formula  case  method  remark  reaction energy (each species adsorbed separately) [eV]
Cl loss from SiH2Cl2* to give SiH2Cl* and Cl* on the Si-terminated (110) facet of Mo3Si already carrying 7.4 Br adatoms per nm²  1.35 nm² cell  optB88-vdW//rev-vdW-DF2  not checked against measurements  1.52